DFT results

Compound & Symmetry & System & Functional & Remark & Result \\
\hline
zinc-blende SiGe & #216 & silicon self-interstitial, an ordered alloy, charge +1, spin 1/2, about C1 symmetry & PBEsol on HSE06 geometries & this charge is never the stable one; sensitive to the k-mesh & net unpaired spin on all germanium atoms combined 0.41 electrons; net unpaired spin on all silicon atoms combined 0.59 electrons \\
rutile GeO$_2$ & - & oxygen-site nitrogen, charge +2, spin 1/2, about C1 symmetry & DD-PBE0 on HSE06 geometries & this charge is never the stable one & net unpaired spin on all germanium atoms combined 0.00 electrons; net unpaired spin on all nitrogen atoms combined 0.79 electrons; net unpaired spin on all oxygen atoms combined 0.21 electrons \\